Simulation summary

formula & space group & system & functional & remark & result \\
\hline
a-HfO$_2$ with F coverage of 6.7 nm⁻² & - & surface O atom (bonded to H and 3 Hf; 3.4 Å below the adsorbate-free surface's top heavy atom) beside reacted acetic acid (split into C2H3O2 (on Hf) and H (on O)), surface coverage 0.84 nm⁻² & PBEsol ΔSCF on r²SCAN+rVV10 geometries & its lab check passed, but had no case like this; one small patch, and a learned potential made the glass; the surface is metastable, as it has a lower form; other products may be lower & O 1s core-level binding energy (CLBE, from the surface's pre-adsorption vacuum level, aligned to one measured peak) 537.91 eV; O 1s BE shift from the substrate signal 2.13 eV \\
PtSi & Pnma & antisite disorder, long-range order parameter 0.76, where 1 is ordered and 0 random, atoms at rest, averaged over directions & PBEsol + Kubo-Greenwood & not checked against measurements; the perfect host distorts too; part may come from the host's own distortion; the lattice partly rebuilt itself on relaxing; a cell changed shape, which a film might not allow & ρ$_{res}$ 204 uOhm cm \\
clean (110) facet of Mo & - & reaction GaMe3 → GaMe2* + Me* (GaMe3 = trimethylgallium) at a full inhibitor layer of (dimethylamino)trimethylsilane (bound by SiMe3(NMe2) → SiC5H14N* + ½ H2; 2.0 per nm²), A = 1.54 nm² per cell & r²SCAN+rVV10 & not checked against measurements; the inhibitors move aside, over an unknown barrier & adsorbed-product state energy with respect to the isolated reactants -1.90 eV \\
dissociation of adsorbed C$_2$H$_6$ into C$_2$H$_5$* and H* on Si-terminated t-MoSi$_2$(112) (tetragonal) & - & - & rev-vdW-DF2 & - & d$_{TS}$(C-H), breaking bond 1.45 Å; ν‡ (magnitude of the imaginary frequency, fixed slab) 1255 cm-1; net Bader charge on the adsorbate in the activated complex -0.35 e; zero-point energy correction to the forward activation energy -0.16 eV \\
amorphous In-Ga-Zn-O (In:Ga:Zn = 2:1:3) & - & O atom (bonded to 3 In and 1 Zn; 3.68 Å from the defect) at an O vacancy holding one H (charge +1; as H on metal; the missing O was bonded to 1 In, 2 Ga and 1 Zn; nearest metals Ga at 1.8 Å, Zn at 2.0 Å, Ga at 2.3 Å, In at 2.6 Å and In at 3.3 Å) & LAK on r²SCAN geometries & such values missed their lab check; a learned potential made the glass & ¹⁷O quadrupolar coupling constant C_Q 2.66 MHz \\
otherwise clean Si(001)-2×1 in which one Ge atom sits in the nearest like top site that has no bond to the site & - & reaction SiH2Cl* → SiH2* + Cl* (decomposition of an adsorbed fragment; the group's Cl moves to a surface Si atom that is three or more bonds from its site, and its Si atom bonds to a surface Si atom that is two bonds from its site) at the two atoms of one dimer (Si-SiH2Cl and Si-Cl), A = 2.36 nm² per surface cell & r²SCAN+rVV10 & the path was followed in a higher electronic state & change in zero-point energy on reaction 0.00 eV \\
diamond-cubic Ge & Fd$\bar{3}$m & N–S complex (N$_\text{Ge}$–S$_\text{Ge}$), at the measured lattice, charge +1, atom: S with 3 Ge at 2.40 Å, part of the defect & PBEsol ΔSCF on r²SCAN geometries & such values missed their lab check, which had only other elements; one k-point can split like atoms by about 0.3 eV; less sure, as charge may have moved towards the hole & S 2p core-level shift with respect to S_Ge in the 0 charge state 0.36 eV \\
the gas-phase dissociative ionization e⁻ + SiCl2(OMe2) → SiCl(OMe2)⁺ + Cl + 2 e⁻ & - & - & ωB97M-V//ωB97X-D3(BJ) & not checked against measurements & thermodynamic threshold energy at 0 K 10.24 eV \\
Al(CH$_3$CH(CH$_2$)CH$_3$)3Cl* + ScCl$_2$* → Al(CH$_3$CH(CH$_2$)CH$_3$)2Cl* + Sc(CH$_3$CH(CH$_2$)CH$_3$)Cl$_2$* on the Al/Sc-terminated Al$_3$Sc(111) surface & - & - & harmonic transition-state theory on rev-vdW-DF2 & this method missed its lab check on barriers; the saddle is only one stage's, and another may be higher; DFT didn't follow the whole path & log10 k$_{fwd}$ (s⁻¹ per site, unit coverages) at 200 °C 9.0; log10 k$_{fwd}$ (s⁻¹ per site, unit coverages) at 300 °C 9.7; log10 k$_{fwd}$ (s⁻¹ per site, unit coverages) at 400 °C 10.2; log10 of the reverse rate coefficient in s⁻¹ per surface site at 300 °C, for unit coverages of the reacting species 1.6 \\
wurtzite-type AlN(0001) layer contacted on both sides by grounded VN(001) electrodes & - & 8 cation layers, mismatch taken up by straining the rock-salt VN, abrupt interfaces, no domain walls & PBEsol with a finer k-mesh on r²SCAN+rVV10 geometries & the same calculation in HSE06 missed its lab check; the electrode is strained by up to 7.3%; an electrode reconstructed; sensitive to spin & Schottky barrier for electrons Φ$_{Bn}$ (P away from the contact) 1.66 eV; electron barrier height for polarization directed toward the interface 1.78 eV; p-type SBH (polarization away from the interface) 2.57 eV; p-type SBH (polarization into the interface) 2.45 eV \\
interstitial Ga in organosilicate glass (SiCOH) with a methyl-to-Si ratio of 1 & - & total cell charge 0, mean over cells of the lowest-energy site & DD-PBE0 on r²SCAN geometries & not checked against measurements; the glass is a bond-switching model & solution energy (atomic Ga reference) -0.02 eV \\
reaction Ru(C2H5)Cp(CO)* → Ru(C2H5)(Cp)* + CO* on Ru(10-11) & - & - & rev-vdW-DF2 & this method missed its lab check; a bond is so stretched that an adsorbate may be little more than its pieces; the barrier may be far too high, as the path may not begin at the reactant's lowest pose; the path may not begin at the reactant's pose & activation energy from the adsorbed reactant 0.85 eV \\
antipolar orthorhombic Pbca HfO$_2$ with a barium cation fraction of 3.12% and a compensating oxygen-vacancy concentration of 1.56% of O sites & - & Hf$_{31}$BaO$_{63}$ SQS supercell, one configuration, matched to the polar phase's (001) plane at +3% biaxial strain, own lowest-energy orientation & r²SCAN+rVV10 & not checked against measurements & energy difference from the polar Pca2_1 film, E − E$_{film}$(Pca2_1) -41.2 meV per formula unit \\
clean (111) facet of Pt & - & reaction HfCp2Cl2 → C10H9Cl2Hf* + H* (by C-H scission; HfCp2Cl2 = dichlorobis(cyclopentadienyl)hafnium), A = 1.07 nm² per cell & RPBE//r²SCAN+rVV10 & r2SCAN+rVV10 missed its lab check on barriers; a lower path may exist; a lower, reacted state exists; its electronic state is in doubt & activation energy from the adsorbed state 0.76 eV \\
H/Si(100)-(2×1) (1 ML, one H per dimer atom) & - & N atom (in C6H18N3Sn; bonded to 2 C and Sn; one of 3 alike) of the adsorbed product of the step Si-H* + Sn(NMe2)4 → Si-Sn(NMe2)3* + HNMe2, surface coverage 0.85 nm⁻² & r²SCAN on r²SCAN+rVV10 geometries & the product may have lower forms & ground-state partial charge on N from Bader analysis -1.27 e; q$_{Bader}$(N) with the core hole (hole charge included) -1.19 e; Bader electrons gained by the adsorbate upon core-hole creation (overestimates the charge transfer) 0.30 \\
gas-phase reaction Mg(NEt2)2 → Mg(NEt2) + NEt2 & - & - & a collision-limit estimate on ωB97M-V//PBE0-D3(BJ) & not checked against measurements & upper bound on log10(k∞/s⁻¹) at 200 °C -14.4; upper bound on log10(k∞/s⁻¹) at 300 °C -8.5; upper bound on log10(k∞/s⁻¹) at 400 °C -4.3 \\